Calculated properties

Crystal  Symmetry  Theory  Electron effective mass [m₀]
C13H11N3OS  P-1  r2SCAN+rVV10  8.60
Ac3Al2VO9  P-3m1  r2SCAN+U  9.40
Ra3Hf2O7  I4/mmm  r²SCAN  0.66
K5ReO6  C2/m  r²SCAN  2.10